hexagonal YSi2 (11-20)/cubic GaAs (111)B junction by r2SCAN+rVV10 => minimum distance across the interface d_min 2.47 Å, interfacial dipole -0.819 eV
cubic Al (110)/tetragonal BaS3 (101) junction by r2SCAN+rVV10 (remark: this method failed a lab check: work of separation) => work of separation (WoS) 1.08 J m-2
Ag (111) deposited on Ga-terminated Ti2GaC (0001) (211 MAX type) by r2SCAN+rVV10 => interfacial cleavage energy 2.26 J m-2, work of adhesion (limited to the metal's work of cohesion) 2.26 J m-2, wetting angle 34.7 deg, metal–substrate distance 2.19 Å
tetragonal BaTiO3 (100) with a cubic ZnSe (100) overlayer, fit 2 by r2SCAN+rVV10 with HSE06 band edges => valence band discontinuity ΔE_v (positive if higher in ZnSe) 1.74 eV, conduction band discontinuity ΔE_c (positive if higher in ZnSe) 0.797 eV
TaN (10-11) (P-62m)/cubic YB12 (100) junction by r2SCAN+rVV10 => work of separation (WoS) 3.66 J m-2, minimum distance across the interface d_min 1.47 Å, work function difference (TaN minus YB12) -1.06 eV
NiSi on InAlAs2(110) by r2SCAN with HSE06 band edges (remark: this method failed a lab check: a barrier's change between two contacts on one III–V crystal; this method failed a lab check: a barrier's change between two nitrides or other such compounds on Si or Ge) => E_c − E_F at the interface 0.409 eV, E_F − E_v at the interface 0.951 eV
rhombohedral Ba3V2O8 (0001) with a trigonal La2O3 (0001) overlayer by r2SCAN+rVV10 with HSE06 band edges => valence band discontinuity ΔE_v (positive if higher in La2O3) 0.533 eV, conduction band discontinuity ΔE_c (positive if higher in La2O3) 0.465 eV
VSi2 on ZnTe(110) by r2SCAN with HSE06 band edges (remark: this method failed a lab check: a barrier's change between two contacts on one III–V crystal; this method failed a lab check: a barrier's change between two nitrides or other such compounds on Si or Ge) => E_c − E_F at the interface 1.01 eV, E_F − E_v at the interface 0.950 eV
monolayer LaOBr stacked on monolayer PdS2 by r2SCAN+rVV10 with HSE06 band edges => conduction band discontinuity ΔE_c (positive if higher in LaOBr) 1.60 eV
junction between β-AlGaO3 and β-Al1.5Ga0.5O3, pseudomorphic on β-Al1.25Ga0.75O3(001) by a dielectric-dependent hybrid+SOC (remark: this method failed a lab check: barrier for holes) => valence band discontinuity ΔE_v (positive if higher in β-AlGaO3) 0.171 eV
tetragonal In (110)/InSe (0001) (P63/mmc) junction by r2SCAN+rVV10 (remark: this method failed a lab check: work of separation) => work of separation (WoS) 0.321 J m-2
hexagonal MoSe2 (0001) with a rhombohedral MgB9N (10-11) overlayer, fit 2 by r2SCAN+rVV10 with HSE06 band edges => valence band discontinuity ΔE_v (positive if higher in MgB9N) 0.00986 eV, conduction band discontinuity ΔE_c (positive if higher in MgB9N) 0.962 eV